First-principles data

VZn₂ in P6/mmm, No. 191, fixed VCu₂ cell by r2SCAN meta-GGA => unscreened plasma frequency along c 7.071 eV, bulk resistivity × MFP, directional mean 10.15 10⁻¹⁶ Ω m², bulk resistivity × MFP, basal plane 18.91 10⁻¹⁶ Ω m², (ρλ)_c 5.266 10⁻¹⁶ Ω m²
V₂In in I4/mmm, No. 139 by r2SCAN meta-GGA (remark: doubtful) => unscreened plasma frequency along c 2.176 eV, (ρλ)_c 47.07 10⁻¹⁶ Ω m²
In₃NPSb in P3m1, No. 156 by DFT (PBEsol) (remark: doubtful) => unscreened plasma frequency along c 1.298 eV
SrAu₂Ga in R3̄m, No. 166 by r2SCAN meta-GGA (remark: doubtful: two programs disagree under PBEsol) => unscreened plasma frequency along c 2.769 eV, (ρλ)_c 50.69 10⁻¹⁶ Ω m²
Mg₂InN in R3̄m, No. 166 by r2SCAN meta-GGA (remark: doubtful) => unscreened plasma frequency along c 1.929 eV, (ρλ)_c 73.29 10⁻¹⁶ Ω m²
WPtRu in P4/nmm, No. 129 by r2SCAN meta-GGA (remark: doubtful) => unscreened plasma frequency along c 2.914 eV
SrLiO2 in P4/mmm by r2SCAN meta-GGA (remark: doubtful) => unscreened plasma frequency along c 0.669 eV, (ρλ)_c 134.9 10⁻¹⁶ Ω m²
rhodium monoboride in P6̄m2, No. 187 by r2SCAN meta-GGA (remark: doubtful) => unscreened plasma frequency along c 2.644 eV
TiCuAl₂ in I4̄m2, No. 119 by DFT (PBEsol) => unscreened plasma frequency along c 5.409 eV, bulk resistivity × MFP, directional mean 9.584 10⁻¹⁶ Ω m², bulk resistivity × MFP, basal plane 11.30 10⁻¹⁶ Ω m², (ρλ)_c 7.348 10⁻¹⁶ Ω m², VRH Poisson's ratio 0.291, longitudinal sound velocity vl (polycrystalline) 6.460 km/s
Cu₂PtIn in I4/mmm, No. 139 by r2SCAN meta-GGA (remark: doubtful) => unscreened plasma frequency along c 8.168 eV
Ba₂Ga₃Si in P6̄m2, No. 187 by r2SCAN meta-GGA (remark: doubtful) => unscreened plasma frequency along c 1.198 eV, (ρλ)_c 136.7 10⁻¹⁶ Ω m²
strontium disilicide in P6₃mc, No. 186, fixed BaSi₂ cell by DFT (PBEsol) (remark: doubtful) => unscreened plasma frequency along c 2.175 eV, (ρλ)_c 69.64 10⁻¹⁶ Ω m²
Y₂AuCuGe₂ in P3m1, No. 156 by DFT (PBEsol) (remark: doubtful) => unscreened plasma frequency along c 1.045 eV, (ρλ)_c 161.2 10⁻¹⁶ Ω m²
Zr₂PdN in R3̄m, No. 166, fixed Ti₂PdN cell by DFT (PBEsol) (remark: doubtful) => unscreened plasma frequency along c 3.191 eV, (ρλ)_c 22.41 10⁻¹⁶ Ω m²
SrAlPd₂Ga in I4̄m2, No. 119, fixed SrMgPd₂Ga cell by DFT (PBEsol) (remark: doubtful) => unscreened plasma frequency along c 3.830 eV, (ρλ)_c 25.68 10⁻¹⁶ Ω m²
IrNi in P4/mmm, No. 123, fixed IrRh cell by r2SCAN+rVV10 => unscreened plasma frequency along c 6.069 eV, bulk resistivity × MFP, directional mean 5.383 10⁻¹⁶ Ω m², bulk resistivity × MFP, basal plane 4.960 10⁻¹⁶ Ω m², (ρλ)_c 6.490 10⁻¹⁶ Ω m²